Computed values

* DyBr₃ (space group C2/m): r2SCAN+rVV10 shifted to the HSE06 gap refractive index n (λ → ∞) 1.87, electronic part of the relative permittivity (εel) 3.49, n(589 nm) 1.91, long-wavelength birefringence 0.029, birefringence at a wavelength of 589 nm 0.033, Abbe number (νd) 28
* Bi₂Pb₃Te₂Se₄ (space group R3̄m): HSE06 calculated band gap 0.74 eV